Calculated properties

intermetallic BaMgAg(100) [P4/nmm], 9.4 Å slab; r2SCAN+SOC (remark: doubtful); density of states within about 0.2 eV of the Fermi level 0.617 states/eV per atom
Ti2WAl [Fm-3m], (110) surface, 4.5 Å film; r²SCAN; density of states within about 0.2 eV of the Fermi level 1.484 states/eV per atom
TaPd5Al4 [P4/mmm], (101) surface, 8.7 Å film; HSE12s; density of states within about 0.2 eV of the Fermi level 0.360 states/eV per atom
intermetallic Zr2Zn3(100) [Fdd2], 4.6 Å slab; HSE; density of states within about 0.2 eV of the Fermi level 0.650 states/eV per atom
intermetallic CoCu(10-11) [R-3m], 8.5 Å slab; HSE (remark: doubtful: the cells may be in different spin or electronic states, so their differences needn't come from the stated change); density of states within about 0.2 eV of the Fermi level 0.291 states/eV per atom; spin polarisation near the Fermi level -22.06 %
intermetallic La3FeAu(010) [C2/m], 5.7 Å slab; HISS; density of states within about 0.2 eV of the Fermi level 0.701 states/eV per atom; spin polarisation near the Fermi level -2.09 %; largest spin moment on one atom 1.875 μB
intermetallic MgAgCu2(100) [I-4m2], 7.7 Å slab; r²SCAN (remark: doubtful); density of states within about 0.2 eV of the Fermi level 0.303 states/eV per atom
Pd3AsSe(001) [C2/m], 12.8 Å slab; r2SCAN+rVV10; density of states within about 0.2 eV of the Fermi level 0.582 states/eV per atom